Calculated properties

| Crystal | Space group | Case | Method | Remark | Result |
|---|---|---|---|---|---|
| hexagonal N1 Zn2 | P6̄m2, No. 187 | - | DFT (r2SCAN) | - | net moment 0.00 μB per atom |
| orthorhombic B1 Mn1 Tc2 | Cmcm, No. 63 | - | DFT (r2SCAN) | - | shear modulus 128 GPa; Young's modulus 325 GPa |
| orthorhombic Ge1 Mo2 N4 | Aea2, No. 41 | - | DFT (r2SCAN) | - | density 6.71 g/cm³; cohesive energy 5.32 eV/atom; states at Fermi level 0.014 per eV per atom |
| trigonal Cu4 Fe1 Ga3 O11 Rh2 | P3m1, No. 156 | - | r²SCAN+U | the magnetic order is undecided | largest atomic moment 3.56 μB; magnetisation 0.00 T |
| CoRhGe | Pnma | - | DFT (r2SCAN) | - | net moment 0.50 μB per atom |
| Co2NiCu3As3 | P63/mmc | - | r²SCAN+rVV10 | - | energy of formation 0.09 eV per atom |
| CuHgO2 | P41212 | - | r²SCAN+U | - | net moment 0.00 μB per atom |
| CsLi4MgH7 | P63mc | - | DFT (r2SCAN) | - | net moment 0.00 μB per atom |
| cubic Be3 N4 W1 | P4̄3m, No. 215 | - | hybrid DFT (HSE06) | - | calculated band gap 4.46 eV |
| TaCo3CuAs4 | Pm | - | r²SCAN+rVV10 | the magnetic order is undecided | largest atomic moment 0.44 μB; magnetisation 0.06 T; size of the spin polarisation at Fermi level 20 %; lead of parallel spins over the best other order 0.0 meV per magnetic atom |
| LiSi2N3 | Imm2 | (100) surface | DFT (r2SCAN) | - | ionization potential 6.41 eV |
| NbPTe3Se | P1 | - | r²SCAN+rVV10 | - | density 6.33 g/cm³; energy above competing phases 79 meV/atom; cohesive energy 3.79 eV/atom; states at Fermi level 0.23 per eV per atom |
| monoclinic Ga1 Hf1 O5 Sc1 | C2/m, No. 12 | - | DFT (r2SCAN) | - | energy of formation -3.22 eV per atom |
| triclinic Ga1 O5 Sc1 Si1 | P1̄, No. 2 | - | DFT (r2SCAN) | - | density 4.28 g/cm³; energy above competing phases 63 meV/atom; cohesive energy 6.17 eV/atom |
| hexagonal Ga1 In1 O6 V2 | P6̄m2, No. 187 | - | r²SCAN+U | - | density 5.59 g/cm³; energy above competing phases 196 meV/atom |
| triclinic Cu3 O5 Sb1 Sr1 | P1̄, No. 2 | - | DFT (r2SCAN) | - | calculated band gap 0.83 eV |
| rhombohedral Bi1 O6 Os1 Ti1 | R3, No. 146 | (022̄1)-oriented surface | DFT (r2SCAN) | may be polar | surface energy 0.77 J/m² |
| monoclinic Ba1 Ge2 O4 | P2₁/c, No. 14 | - | DFT (r2SCAN) | - | density 4.37 g/cm³; energy above competing phases 64 meV/atom; cohesive energy 5.15 eV/atom |
| triclinic Ni13 Pt2 | P1̄, No. 2 | (11̄0)-oriented surface | DFT (r2SCAN) | - | surface energy 1.99 J/m² |
| orthorhombic Fe2 La1 O6 Sb1 | Cmc2₁, No. 36 | - | DFT (r2SCAN) | - | calculated least direct gap 1.89 eV |
| trigonal Ge1 Li2 Mn9 O12 | P3m1, No. 156 | - | r²SCAN+U | - | volume 12.7 Å³ per atom |
| tetragonal Li1 O2 Tm1 | I4₁/amd, No. 141 | - | DFT (r2SCAN) | 4f levels left out | calculated least direct gap 5.23 eV |
| triclinic Au3 Ga1 Se4 Zn1 | P1, No. 1 | - | r²SCAN+rVV10 | - | volume 24.1 Å³ per atom |
| tetragonal I2 K1 Rb2 | P4/nmm, No. 129 | (110)-oriented surface | r²SCAN+rVV10 | - | work function 1.92 eV |